First-principles data

- hydroxylated monoclinic HfO2(-111), with 2.3 terminal OH and 2.3 bridging OH per nm², Cl atom (bonded to Si, and to Hf of the surface; Cl-Si 2.14 Å, Cl-surface Hf 2.96 Å) of intact adsorbed SiMeCl3, coverage 0.76 per nm²: r2SCAN ΔSCF on r2SCAN+rVV10 geometries (remark: its lab check passed, but had no case like this; at best metastable, as a reacted form is lower) core-level Cl 2p3/2 binding energy (from the vacuum level of the adsorbate-free surface, calibrated to one measured line) 204.93 eV
- hafnium orthosilicate (HfSiO4) in #141, complex of substitutional fluorine on the oxygen site and substitutional nitrogen on the oxygen site, charge -1, spin 1/2, about Cs symmetry, nucleus: N with 1 Si at 1.63 Å and 2 Hf at 2.06 to 2.08 Å, part of the defect, 1.63 Å from the atom with the most spin: HSE06 (remark: this charge is never the stable one) principal ¹⁴N hyperfine value (smallest in size) 17.0 MHz, principal ¹⁴N hyperfine value (middle in size) 17.4 MHz, principal ¹⁴N hyperfine value (largest in size) 28.6 MHz, core-polarization part of the isotropic ¹⁴N hyperfine coupling -3.11 MHz
- bare Ir(111), Si atom (in a molecule with no bond to the surface; bonded to 3 Cl and Si; one of 2 alike) of intact adsorbed Si2Cl6, coverage 0.98 per nm²: r2SCAN ΔSCF on r2SCAN+rVV10 geometries (remark: not checked against measurements; at best metastable, as a reacted form is lower; a charge-transfer final state, so the main line may lie higher) core-level Si 2p3/2 binding-energy shift (relative to Si bonded to 3 Cl and Si in gaseous Si2Cl6, after adding the adsorbate-free surface's work function) -0.95 eV, final-state (screening) part of the Si 2p3/2 shift (relative to Si bonded to 3 Cl and Si in gaseous Si2Cl6, after adding the adsorbate-free surface's work function) -1.52 eV
- the aqueous cleavage of the Si-O bond of Si(OSiH3)3-OH (a cluster model of SiO2) by H3PO4 with H3O⁺, 3 further explicit waters, etchant at 1 mol/L, its parts already together, associative path: PBE0-D3(BJ)/SMD//B3LYP-D4 (remark: this method missed its lab check; in ωB97M-V/SMD it lies below a neighboring minimum, so is no barrier from that side) Gibbs energy of the second transition state relative to the separated reactants (Si-O breaks, 25 °C) 60.1 kJ/mol
- wurtzite aluminium nitride in #186, complex of substitutional carbon on the nitrogen site and substitutional carbon on the nitrogen site, lowest-energy configuration for each charge state: HSE06 (remark: not checked against measurements) transition level above the valence band top at a hydrostatic volume change of -1.5% (0/-1) 1.864 eV, transition level above the valence band top at a hydrostatic volume change of +1.5% (0/-1) 1.771 eV, transition level above the valence band top at -2% biaxial strain in the (001) plane (0/-1) 1.932 eV, transition level above the valence band top at +2% biaxial strain in the (001) plane (0/-1) 1.673 eV, transition level above the valence band top at -1% strain under uniaxial stress along [100] in the most favourable orientation (0/-1) 1.846 eV, transition level above the valence band top at +1% strain under uniaxial stress along [100] in the most favourable orientation (0/-1) 1.797 eV
- zinc blende gallium(III) arsenide, interstitial tungsten, charge +1, spin 1/2, about C3v symmetry, nucleus: Ga with 4 As at 2.44 to 2.46 Å, 4.73 Å from the atom with the most spin, mean of 3 alike: HSE06 (remark: the isotropic part lacks core polarization) isotropic ⁶⁹Ga hyperfine coupling a 19.9 MHz, axial ⁶⁹Ga hyperfine coupling b (A∥ = a + 2b) 1.44 MHz
- ordered Hf0.5Zr0.5O2 in #7, complex of substitutional tantalum on the hafnium site and the oxygen vacancy, polar orthorhombic phase, alternating Hf/Zr (001) layers, charge state -3, O site coordinated by 2 Zr (2.04–2.16 Å) and 1 Hf (2.13 Å): r2SCAN (remark: such values missed their lab check) initial-state O 1s binding-energy shift from the perfect crystal (one atom 3.2 Å from the defect's centre, the higher in value of 2 sorts there) -0.29 eV, initial-state O 1s binding-energy shift from the perfect crystal (mean over 2 atoms 3.5 Å from the defect's centre, the lower in value of 2 sorts there) -0.39 eV, initial-state O 1s binding-energy shift from the perfect crystal (one atom 3.5 Å from the defect's centre, the higher in value of 2 sorts there) -0.18 eV, initial-state O 1s binding-energy shift from the perfect crystal (one atom 3.6 Å from the defect's centre) -0.99 eV, initial-state O 1s binding-energy shift from the perfect crystal (one atom 3.7 Å from the defect's centre) -0.79 eV, initial-state O 1s binding-energy shift from the perfect crystal (one atom 4.0 Å from the defect's centre) -0.55 eV
- gas-phase dissociative ionization e⁻ + NbF4(OtBu) → NbF4 + OtBu⁺ (rearranged) + 2 e⁻: ωB97M-V//ωB97X-D3(BJ) (remark: not checked against measurements) thermochemical threshold energy at 0 K 9.85 eV
- β-Ga2O3 in C2/m, N on O's site next to Sn on Ga's site, in its lowest form at each charge: DD-r2SCAN (remark: the supercell may bias an open shell's anisotropy; not checked against measurements) lowest principal value of the elastic dipole (positive if it expands the crystal) (charge +1, Fermi level at the valence band top) 8.0 eV, middle principal value of the elastic dipole (positive if it expands the crystal) (charge +1, Fermi level at the valence band top) 10.2 eV, highest principal value of the elastic dipole (positive if it expands the crystal) (charge +1, Fermi level at the valence band top) 12.3 eV
- *HCOOH → *COOH + *H on Ru(0001) predosed with fluorine to 11.8 atoms nm⁻², supercell area of 1.02 nm²: optB88-vdW//rev-vdW-DF2 (remark: not checked against measurements) reaction energy (each species adsorbed separately) 1.20 eV
- C(ads) on the Sc-terminated (010) face of ScSi, c < a < b setting, C coverage 1.7 nm⁻², lowest-energy site: rev-vdW-DF2 height of C above the clean surface's top atoms -0.10 Å, distance from C to the nearest Si 1.91 Å, distance from C to the nearest Sc 2.07 Å, Bader charge of C -2.26 e
- initially bare GaN(10-10), after adsorbing 1.0 HBr per nm², 0.99 nm² cell: HSE06//r2SCAN+rVV10 highest occupied level of the slab's upper half (relative to vacuum) -6.77 eV, lowest unoccupied level of the slab's upper half (relative to vacuum) -3.89 eV
- non-crystalline Ga-Zn oxide of metal composition Ga:Zn = 2:1, Ga atom (bonded to 5 O; 3.94 Å from the defect) at an O vacancy holding two H (charge +2; as one H on metal and a hydroxyl; the missing O was bonded to 2 Ga and 2 Zn; nearest metals Ga at 1.7 Å, Ga at 2.3 Å, Zn at 2.4 Å, Zn at 2.5 Å and Ga at 3.5 Å): r2SCAN (remark: such values missed their lab check; a learned potential made the glass) quadrupole coupling C_Q of ⁷¹Ga -19.4 MHz, field-gradient asymmetry η 0.63
- pristine In0.5Ga0.5As(110), N atom (bonded to 2 H and N, and to Ga of the surface) of intact adsorbed N2H4, coverage 0.69 × 10¹⁴ cm⁻²: r2SCAN ΔSCF on r2SCAN+rVV10 geometries (remark: not checked against measurements; the alloy is an ordered stand-in) core-level N 1s binding-energy shift (relative to N bonded to 2 H and N in gaseous N2H4) -0.24 eV, initial-state part of the N 1s shift (relative to N bonded to 2 H and N in gaseous N2H4) 2.66 eV, final-state (screening) part of the N 1s shift (relative to N bonded to 2 H and N in gaseous N2H4) -2.90 eV
- R3m InGaZnO4 with Se substituted for 1.56% of the O atoms (7.7×10²⁰ cm⁻³), Ga and Zn on distinct layers, neutral supercell dopants, site coordinated by 1 Ga + 3 Zn, host r2SCAN lattice constants, 3m site symmetry, SOC neglected: r2SCAN (remark: not checked against measurements; another form is close in energy, and other methods may prefer it) band velocity relative to the undoped band's (corrected for the array's band folding, conduction band, at the level that one electron per dopant would reach) 1.02, spectral weight kept by the unfolded band (conduction band, at the level that one electron per dopant would reach) 97 %, share of the band on Se (conduction band, at the level that one electron per dopant would reach) 1.3 %, share of the band on the replaced atom before doping (conduction band, at the level that one electron per dopant would reach) 0.7 %
- H-terminated Ge(001)-(2×1) except at the reaction site, reaction Cl* + H* → HCl(g) (recombinative desorption) at neighbouring atoms of two dimers in one row (Ge-Cl and Si-H), 2.56 nm² supercell: HSE06-D3(BJ)//r2SCAN+rVV10 with a ωB97M-V cluster correction (remark: not checked against measurements) reaction energy (to the separated products) 2.79 eV